{"formula": "CoIr2Ni3GeSi5", "sg": "Pmm2", "xc": "MACE-MPA-0 (machine-learned potential)", "atomic volume [Å3/atom]": 13}
{"formula": "C6Hf4NbTi", "sg": "P3m1, #156", "case": "vanadium replacing Hf (site 1 of 4), on 1 of 16 sublattice sites", "xc": "DFT-LDA", "electronic density of states near the Fermi level (within about 0.4 eV) [states/eV per atom]": 0.231}
{"formula": "Ti2NiPtAl10", "sg": "I4/mmm", "xc": "hybrid DFT (HSE06)", "atomic volume [Å3/atom]": 16}
{"formula": "CuGaLaNi (11-20) surface", "sg": "R3m, #160", "case": "10.5 Å thick film", "xc": "DFT-LDA", "remark": "doubtful: it includes the strain energy of another functional's geometry", "surface energy γ [J/m^2]": 1.5}
{"formula": "C3NbTi2 (10-10) surface", "sg": "P-3m1, #164", "case": "8.0 Å thick film", "xc": "DFT (PBEsol)", "electron work function [eV]": 4.0}
{"formula": "InMg2Y3Zn3", "sg": "Amm2, #38", "xc": "DFT (r2SCAN)", "atomic volume [Å3/atom]": 22}
{"formula": "CoPdSi", "sg": "P4/nmm", "case": "neutral Si vacancy, 24-atom cell", "xc": "hybrid DFT (HSE06)", "electronic density of states near the Fermi level (within about 0.4 eV) [states/eV per atom]": 0.218, "spin polarization near the Fermi level [%]": -40.69, "total spin moment per cell [μB]": 9.838, "maximum local spin moment [μB]": 1.701}
{"formula": "Ba2Ge2OY2", "sg": "I4/mmm, #139", "xc": "SevenNet-0 (machine-learned potential)", "bulk modulus B_0 [GPa]": 46}
{"formula": "Ag7Cu3 (110) surface", "sg": "P4/mmm, #123", "case": "8.1 Å thick film", "xc": "DFT (PBEsol)", "electron work function [eV]": 4.4}
{"formula": "AgAuCa2Pb4", "sg": "P-4m2, #115", "xc": "BEEF-vdW", "electronic density of states near the Fermi level (within about 0.4 eV) [states/eV per atom]": 0.480}
{"formula": "AlAs4BGa2 (11-20) surface", "sg": "R3m, #160", "case": "9.6 Å thick film", "xc": "DFT-LDA", "CBM depth below vacuum [eV]": 4.4}
{"formula": "Hf2AlN MAX phase", "sg": "P63/mmc", "case": "(11-20) surface, 7.9 Å film", "xc": "PET-OMat-S (machine-learned potential)", "surface energy γ [J/m^2]": 1.9}